Computed values

Calculations on a free-standing (0001) film of 2 cation layers cut from wurtzite (P63mc) GaN (2×2 cell, with 3 × (OH⁻ added on the positive face and H⁺ added on the negative face) per 35 Å² cell) with r²SCAN+rVV10 (remark: not checked against measurements) yield an in-plane surface stress τ in the direction of the 6.37 Å cell vector (positive in tension) of 0.16 N/m, a surface stress f⊥ (perpendicular to the 6.37 Å cell edge, positive for tension) of 0.84 N/m and a shear surface stress abs(f12) (axis 1 along the 6.37 Å lattice vector) of 0.81 N/m.